With r²SCAN, we obtain for ZrNbP (Pnma) a Nb quadrupolar coupling magnitude of 33.4 MHz, a highest Nb NQR frequency of 5.57 MHz, a main component Vzz of the EFG tensor at P of 1.91 ×10²¹ V/m² and an EFG asymmetry (P) of 0.17.
Calculations on In2Pd2Mg3 (R-3m, rhombohedral) with r²SCAN yield an In quadrupolar coupling magnitude of 272 MHz and a highest In NQR frequency of 45.4 MHz.
Calculations on ScZnKCl6 (P-31c, trigonal) with r2SCAN+rVV10 yield a Zn quadrupolar coupling magnitude of 0.675 MHz, a highest Zn NQR frequency of 0.202 MHz, a main component Vzz of the EFG tensor at Sc of 0.119 ×10²¹ V/m², an EFG asymmetry (Sc) of 0.00, a Sc quadrupolar coupling magnitude of 0.636 MHz and a highest Sc NQR frequency of 0.136 MHz.
Calculations on LaPtIn (Pnma) with r²SCAN yield an In quadrupolar coupling magnitude of 137 MHz and a highest In NQR frequency of 21.6 MHz.